1. α-cristobalite SiO2(101) with 4.9 single silanols per nm², gain peak (mostly the twist of CH2 bonded to two C) in the infrared difference spectrum (after less before, reacting groups only, field normal to the surface, 20 cm-1 line width) of the step Ru(chd)(CO)3 → Ru(chd)(CO)2* + CO (chd = 1,3-cyclohexadiene), 1.6 nm² cell: r²SCAN+rVV10 (remark: such values missed their lab check in r2SCAN+rVV10; the product may have lower forms) harmonic vibrational wavenumber ν̃ 1206 cm^-1